With BEEF-vdW, we obtain for Ir₂RhV (P4/mmm, tetragonal) ((110)-plane biaxial strain: +2%) (remark: without LO-TO splitting) an ω_max(Γ) of 197 cm⁻¹. Calculations on BiO₄Ta (C2/c, monoclinic) with r²SCAN yield a mean high-frequency relative permittivity of 5.732 and a long-wavelength refractive index n∞ averaged over polarisation directions of 2.394.